Computed values

| Formula | Symmetry | Case | Method | Result |
|---|---|---|---|---|
| ZrVAl | Imma | (101) surface, ending in Zr over V | r²SCAN | work function 3.75 eV |
| Na4CdU3N8 | R-3m | Cd on Na's site, site 3a at 0 0 0 | HSE | transition level above valence band (+1/0) 1.63 eV; transition level below conduction band (+1/0) 0.64 eV |